First-principles data

Calculations on O vacancy with added N near the amorphous HfO2/amorphous SiO2 interface (within non-crystalline HfO2, 2.0 Å from interface no. 1) with r²SCAN (remark: one site in one model; the glass itself may hold the carrier; includes a wider rearrangement of the stack; the same calculation in HSE06 missed its lab check) yield an Et − Ev (+3/-1), a-HfO2 of 0.71 eV. Calculations on an O vacancy with added H near the interface of amorphous HfO2 on amorphous Al2O3 (0.1 Å into the amorphous Al2O3 from interface 1) with r²SCAN (remark: one site in one model; the passivant doesn't stay bonded at the defect; its depth differs with its charge; the same calculation in HSE06 missed its lab check) yield an Et − Ev (+3/+1), a-HfO2 of 2.62 eV.